First-principles data

Calculations on monoclinic LuMg₃N₃O₃Sc₂ (C2/m) with HISS yield a bulk modulus K of 191 GPa.
With PBE0, we obtain for F-site S (site 1 of 2) in monoclinic F₆MgMo (C2/m) (on 1 of 24 sublattice sites) a calculated E_gap (HOMO-LUMO) of 3.113 eV, a cell spin magnetic moment of 7 Bohr magnetons and a largest atomic spin magnetic moment of 1.296 Bohr magnetons.
With r²SCAN+rVV10, we obtain for Nb-site Hf (site 1 of 3) in trigonal ordered Ta₂.₅Nb₁.₅CN (P3m1) (on 1 of 12 sublattice sites) a density of electronic states g(E) within roughly 0.4 eV on either side of the Fermi level of 0.355 states/eV per atom.
With HSE06, we obtain for a neutral Al antisite on the Ga site (site 2 of 3) in monoclinic ordered CuGa₀.₇₅Al₀.₂₅O₂ (P2/m) (simulation box of 32 atoms) a calculated largest eigenvalue gap in the neighborhood of the Fermi level of 2.771 eV and a calculated E_gap (HOMO-LUMO) of 2.771 eV.
Calculations on RuAlGa (Fdd2) with r2SCAN (remark: doubtful: the gap is so narrow that the bands may be inverted) yield a hole effective mass mh* harmonically averaged over directions of 0.215 m₀.
With PBEsol, we obtain for hexagonal Au₃MgPd₃ (P6₃/m) a wavenumber of the lowest-lying optical phonon at the Brillouin zone centre (negative if imaginary) of 65.39 cm^-1.
With PET-MAD-S 1.6 (machine-learned potential), we obtain for cubic AgMgPdZr (F4̄3m) a V/N of 18.1 Å³ per atom.
Calculations on Pd substituting for Ru in CaRuRhC2 (I-4m2) (1 in 5) with r²SCAN-L yield a density of electronic states g(E) within roughly 0.4 eV on either side of the Fermi level of 0.309 states/eV per atom.
With PBEsol, we obtain for an orthorhombic nickel germanide(001) slab (Pnma) (8.6 Å thin film) a density of electronic states g(E) within roughly 0.2 eV on either side of the Fermi level of 0.492 states/eV per atom.
Calculations on a cubic CuPdScSn(110) slab (F4̄3m) (9.1 Å thin film) with r2SCAN yield a vacuum work function of 4.17 eV.
With r2SCAN, we obtain for triclinic AgBr₅ClCsRu (P1) a net magnetization of 0.22 μB per atom.
With HSE06, we obtain for neutral F at an interstitial site in rhombohedral CGe₆Si₇ (R3) (28-atom host supercell, chemical potentials taken from the elemental phases) (remark: doubtful: it includes the strain energy of another functional's geometry) an E_f of -1.45 eV.